Computed values

compound	space group	system	method	remark	result
wurtzite zinc(II) oxide	-	nitrogen at the oxygen position (NO), charge 0, spin 1/2, about Cs symmetry, nucleus: Zn with 3 O at 1.96 to 1.98 Å and 1 N at 2.01 Å, 2.01 Å from the atom with the most spin	DD-PBE0 on HSE06 geometries	its structure isn't quite that of the measured centre	⁶⁷Zn quadrupolar coupling constant C_Q -10.3 MHz; net spin within the atom's Voronoi cell 0.046 electrons
IGZO (InGaZnO4)	P2/m	fluorine at the oxygen position paired with lithium at the zinc position (FO–LiZn), Ga and Zn ordered in rows, charge +2, spin 1, on the O site with 3 In and 1 Zn at a mean 2.12 Å, about C1 symmetry, nucleus: Zn with 4 O at 1.93 to 1.99 Å, 2.55 Å from the atom with the most spin	DD-PBE0 on HSE06 geometries	-	⁶⁷Zn quadrupolar coupling constant C_Q -6.89 MHz; net spin within the atom's Voronoi cell 0.008 electrons
diamond cubic silicon	Fd-3m	zinc substitutional paired with a copper interstitial defect (Zn_Si–Cu_i), charge 0, spin 1/2, about Cs symmetry, nucleus: Zn with 4 Si at 2.27 to 2.55 Å and 1 Cu at 2.32 Å, part of the defect, 2.55 Å from the atom with the most spin	PBEsol on HSE06 geometries	the sign means little, as η is near 1	⁶⁷Zn quadrupolar coupling constant C_Q -32.2 MHz